Calculated properties

Al5Cu3NiPt (No. 99) by DFT (r2SCAN) (remark: doubtful) -> elastic Debye temperature 401.7 K
NbCuO3 (No. 12) by DFT (r2SCAN) -> elastic Debye temperature 324.2 K
AuPd2Nb (No. 166) by DFT (r2SCAN) -> elastic Debye temperature 242.4 K
GaAu2Mg2 (No. 127) by PET-MAD-S 1.6 (machine-learned potential) -> elastic Debye temperature 199.5 K